Calculated properties

r²SCAN+rVV10 predicts that a neutral As atom on Si's site in clean Si(001)-2×1, strained by +1.5% in its plane (2.44 nm² cell) (remark: a carrier lies partly on the slab's underside; the reference's carrier lies at the surface, so it depends on that one's depth) has a mean length of the As atom's bonds to the host (in the top atomic layer) of 2.43 Å, a mean length of the As atom's bonds to the host (in the second atomic layer) of 2.45 Å, a mean length of the As atom's bonds to the host (in the third atomic layer (between the dimer rows)) of 2.47 Å, a mean length of the As atom's bonds to the host (in the third atomic layer (under a dimer row)) of 2.42 Å, a mean length of the As atom's bonds to the host (in the fourth atomic layer (between the dimer rows)) of 2.47 Å and a mean length of the As atom's bonds to the host (in the fourth atomic layer (under a dimer row)) of 2.42 Å.